F on O's site in amorphous In-Ga-Zn oxide (In:Ga:Zn = 1:3:2), mean over sites / HSE06 (relaxed in HSE06) (remark: a learned potential made the glass; not checked against measurements) / Fermi level, counted upwards from the conduction band minimum, at which the ion takes two electrons and parts into a neutral O vacancy and a distant ion (charge +1): 0.19 eV
F occupying the oxygen site in amorphous 5:1:6 In-Ga-Zn oxide, threefold O site in the pristine host, with Ga at 1.84 Å and In at 2.06 and 2.16 Å / HISS (remark: a learned potential made the glass; not checked against measurements; one site in one model; includes a lasting rearrangement of the glass) / Fermi level, counted upwards from the conduction band minimum, at which the ion takes two electrons and parts into a neutral O vacancy and a distant ion (charge +1): -0.01 eV
substitutional fluorine impurity (F_O) in an amorphous oxide of In and Ga in the atomic ratio 1:2, threefold O site in the pristine host, with Ga at 1.84 Å and In at 2.11 and 2.19 Å / DD-PBE0 (remark: a learned potential made the glass; not checked against measurements; one site in one model) / Fermi level, counted upwards from the conduction band minimum, at which the ion takes two electrons and parts into a neutral O vacancy and a distant ion (charge +1): -0.12 eV
substitutional fluorine impurity (F_O) in an amorphous oxide of In and Ga in the atomic ratio 3:1, In–O bond distances of 2.06, 2.07 and 2.10 Å at this oxygen site before the defect is introduced / HSE06 (remark: a learned potential made the glass; not checked against measurements; one site in one model) / Fermi level, counted upwards from the conduction band minimum, at which the ion takes two electrons and parts into a neutral O vacancy and a distant ion (charge +1): 1.06 eV
F occupying the oxygen site in amorphous 2:1:1 In-Ga-Zn oxide, fourfold O site in the pristine host, with Zn at 1.94 Å and In at 2.12, 2.14 and 2.19 Å / HISS (remark: a learned potential made the glass; not checked against measurements; one site in one model) / Fermi level, counted upwards from the conduction band minimum, at which the ion takes two electrons and parts into a neutral O vacancy and a distant ion (charge +1): 0.35 eV
Cl occupying the oxygen site in amorphous 2:3:1 In-Ga-Zn oxide, O site with initial bond lengths O–Ga = 1.88 and 2.02 Å, O–Zn = 2.12 Å, O–In = 2.22 Å / HSE06 (relaxed in HSE06) (remark: a learned potential made the glass; not checked against measurements; one site in one model; includes a lasting rearrangement of the glass) / Fermi level, counted upwards from the conduction band minimum, at which the ion takes two electrons and parts into a neutral O vacancy and a distant ion (charge +1): 0.46 eV
F occupying the oxygen site in amorphous 1:1:4 In-Ga-Zn oxide, oxygen site, nearest neighbors in the defect-free cell: Ga 1.84 Å, Zn 1.99 Å, In 2.18 Å, Zn 2.25 Å / DD-PBE0 (remark: a learned potential made the glass; not checked against measurements; one site in one model) / Fermi level, counted upwards from the conduction band minimum, at which the ion takes two electrons and parts into a neutral O vacancy and a distant ion (charge +1): 0.10 eV
F_O defect in melt-quenched amorphous InGaZnO4 (quench rate: 270 K/ps), O position, pre-defect bond distances (Å): 1.83 (Ga), 2.02 (Zn), 2.14 (In), 2.21 (In) / HSE06 (relaxed in HSE06) (remark: a learned potential made the glass; not checked against measurements; one site in one model) / Fermi level, counted upwards from the conduction band minimum, at which the ion takes two electrons and parts into a neutral O vacancy and a distant ion (charge +1): 0.18 eV
substitutional fluorine impurity (F_O) in an amorphous oxide of Ga and Zn in the atomic ratio 1:2, fourfold O site in the pristine host, with Ga at 1.85 Å and Zn at 1.97, 2.02 and 2.12 Å / r2SCAN (remark: a learned potential made the glass; not checked against measurements; one site in one model) / Fermi level, counted upwards from the conduction band minimum, at which the ion takes two electrons and parts into a neutral O vacancy and a distant ion (charge +1): 0.50 eV
F occupying the oxygen site in amorphous 2:1:3 In-Ga-Zn oxide, host O site with Ga/Zn/Zn/In neighbours originally at 1.86/1.99/2.07/2.24 Å / HSE06 (remark: a learned potential made the glass; not checked against measurements; one site in one model) / Fermi level, counted upwards from the conduction band minimum, at which the ion takes two electrons and parts into a neutral O vacancy and a distant ion (charge +1): 0.07 eV
F occupying the oxygen site in amorphous 3:1:2 In-Ga-Zn oxide, site mean / HSE06 (relaxed in HSE06) (remark: a learned potential made the glass; not checked against measurements; the sites that gave a value needn't be typical; some of the neutral vacancies are shallow in r2SCAN, and may ionise in a larger cell) / Fermi level, counted upwards from the conduction band minimum, at which the ion takes two electrons and parts into a neutral O vacancy and a distant ion (charge +1): 0.57 eV
substitutional fluorine impurity (F_O) in an amorphous oxide of In and Zn in the atomic ratio 1:1, at an O site with original bond lengths of 1.92, 1.96 and 2.04 Å (Zn–O) and 2.21 Å (In–O) / HSE06 (relaxed in HSE06) (remark: a learned potential made the glass; not checked against measurements; one site in one model; includes a lasting rearrangement of the glass) / Fermi level, counted upwards from the conduction band minimum, at which the ion takes two electrons and parts into a neutral O vacancy and a distant ion (charge +1): 0.95 eV
F on O's site in amorphous In-Ga-Zn oxide (In:Ga:Zn = 5:1:3), at an O site originally bonded to Zn at 2.06 Å, In at 2.09 Å, In at 2.12 Å, In at 2.46 Å / HSE06 (relaxed in HSE06) (remark: a learned potential made the glass; not checked against measurements; one site in one model) / Fermi level, counted upwards from the conduction band minimum, at which the ion takes two electrons and parts into a neutral O vacancy and a distant ion (charge +1): 0.94 eV
Cl on O's site in amorphous Ga-Zn oxide (Ga:Zn = 5:1), at an O site originally bonded to Ga at 1.87 Å, Ga at 1.93 Å, Ga at 1.95 Å / HSE06 (relaxed in HSE06) (remark: a learned potential made the glass; not checked against measurements; one site in one model; includes a lasting rearrangement of the glass) / Fermi level, counted upwards from the conduction band minimum, at which the ion takes two electrons and parts into a neutral O vacancy and a distant ion (charge +1): -0.39 eV
substitutional fluorine impurity (F_O) in an amorphous oxide of In and Ga in the atomic ratio 1:5, 4-fold O site, pre-defect Ga–O distances 1.89/1.93/2.06/2.28 Å / HSE06 (remark: a learned potential made the glass; not checked against measurements; one site in one model; includes a lasting rearrangement of the glass) / Fermi level, counted upwards from the conduction band minimum, at which the ion takes two electrons and parts into a neutral O vacancy and a distant ion (charge +1): 0.61 eV
F on O's site in amorphous In-Ga-Zn oxide (In:Ga:Zn = 3:2:1), at an O site originally bonded to Ga at 1.85 Å, Ga at 1.88 Å, In at 2.20 Å / r2SCAN (remark: a learned potential made the glass; not checked against measurements; one site in one model) / Fermi level, counted upwards from the conduction band minimum, at which the ion takes two electrons and parts into a neutral O vacancy and a distant ion (charge +1): 0.76 eV